ZrF4 adsorbed on Si-terminated ZrSi2(021) (axes c < a < b) by RPBE//rev-vdW-DF2 (remark: the same calculation in rev-vdW-DF2 missed its lab check) -> adsorption energy E<sub>ads</sub> (negative = bound) 0.11 eV, formation energy relative to Zr(s), HF(g) and H<sub>2</sub>(g) -6.37 eV